SrInGeH (space group P3m1, No. 156), neutral vacancy on the In sublattice, 36-site supercell; HSE06; theoretical maximum gap around the Fermi energy: 0.722 eV; theoretical energy separation between the highest filled and lowest empty states: 0.000 eV
selenium monosulfide (space group P1, No. 1), Cl on the Se site (site 1 of 3), 1 of 12 replaced; evGW@r2SCAN (remark: doubtful); theoretical maximum gap around the Fermi energy: 1.516 eV